DFT results

With GGA-PBEsol, we obtain for a Zn dopant on a Li site (ZnLi) (3-fold site) in LiCaSn intermetallic in P-6m2 (1 in 12) a substitution energy E_sub of -0.01 eV. With GGA-PBEsol, we obtain for Y2S3 (diyttrium trisulfide) in Pbcn a formation energy of -2.11 eV/atom. In the lab, Y2S3 (P21/m) shows a formation enthalpy of -1180 kJ/mol (298 K).